DFT results

crystal, space group, system, theory, remark, result
Mo4WAl, "C2/m, No. 12", ε_biax = +2% in the (001) plane, r²SCAN, -, computed band gap Eg 0.00 eV
EuSrTi2O6, I-42m, -, OFR2, -, net magnetization 0.69 μ_B/atom
TaCo, "Pm-3m, No. 221", -, PET-OMat-S (machine-learned potential), not the ground state, enthalpy of formation -0.14 eV/atom
Ca2ScTaO6, "P4/mmm, No. 123", -, MS2, doubtful: it includes the strain energy of another functional's geometry, enthalpy of formation -3.20 eV/atom